N on O's site near the interface of amorphous SiO2 on amorphous InGaZnO4 (model 2), 1.5 Å into the amorphous InGaZnO4 from interface 1 by HISS (remark: one site in one model; the defect moves or rebonds away from this site; an unsure charge correction; the same calculation in HSE06 missed its lab check) → thermodynamic transition level ε(+4/0) relative to the valence band maximum of amorphous InGaZnO₄ 2.40 eV
a Ga vacancy with added 3 H near the interface of amorphous Al2O3 on amorphous InGaZnO4, 2.2 Å into the amorphous InGaZnO4 from interface 1 by TASK (remark: one site in one model; one charge is only metastable; the glass itself may hold the carrier; includes a wider rearrangement of the stack; the same calculation in HSE06 missed its lab check) → thermodynamic transition level ε(+3/+2) relative to the valence band maximum of amorphous InGaZnO₄ -0.42 eV